compound & symmetry & method & remark & result \\
\hline
AgRhS2 & C2/m & r2SCAN & - & calculated minimum direct energy gap 0.93 eV \\
WTlO2F3 & P21, #4 & r2SCAN & - & calculated minimum direct energy gap 3.26 eV \\
actinium bromide & P63/m, #176 & HSE06 & - & calculated minimum direct energy gap 5.17 eV \\
cesium metavanadate & Pbcm, #57 & HSE06 & - & calculated minimum direct energy gap 4.73 eV \\
TiK2OF4 & P4mm, #99 & HSE06 & - & calculated minimum direct energy gap 5.62 eV \\
LuBa2SbS2 & I4/mmm, #139 & HSE06 & - & calculated minimum direct energy gap 0.59 eV \\
KRbSe & P4/nmm, #129 & HSE06 & - & calculated minimum direct energy gap 2.83 eV \\
TlNaB2S6 & P1, #1 & r2SCAN+rVV10 & - & calculated minimum direct energy gap 2.39 eV \\
TaRbB6O12 & R3, #146 & HSE06 & - & calculated minimum direct energy gap 6.50 eV \\
W2CuDyO8 & P-1, #2 & HSE06 & 4f levels left out & calculated minimum direct energy gap 2.70 eV \\
Sr4As2O & I4/mmm, #139 & HSE06 & - & calculated minimum direct energy gap 1.91 eV; density 4.47 g/cc; energy above the convex hull of competing phases -39 meV/atom \\
NaCaVO4 & Cmcm & HSE06 & - & calculated minimum direct energy gap 5.34 eV \\